DFT results

| Crystal | Space group | Theory | Remark | Energy of mixing ΔE_mix (reference states: SiO2 and SnO2, both in space group P6322) [meV/atom] |
|---|---|---|---|---|
| SnSi3O8 | P3, No. 143 | r²SCAN | doubtful: the cell and its end members may not have kept one structure | 9.296 |